Simulation summary

the reaction Al(CH3)3Cl* + Rh(PF3)2* → Rh(CH3)(PF3)2* + Al(CH3)2Cl* on Rh(100) was studied in harmonic transition-state theory on r2SCAN+rVV10//rev-vdW-DF2 (remark: the same calculation in rev-vdW-DF2 missed its lab check on barriers; a ligand is bound by another atom than usual; only an estimate, as no saddle converged), where its log10 of the forward rate constant in s⁻¹ (200 °C, per site at unit coverages) equals 7.4, its log10 of the forward rate constant in s⁻¹ (300 °C, per site at unit coverages) equals 8.3 and its log10 of the forward rate constant in s⁻¹ (400 °C, per site at unit coverages) equals 9.0.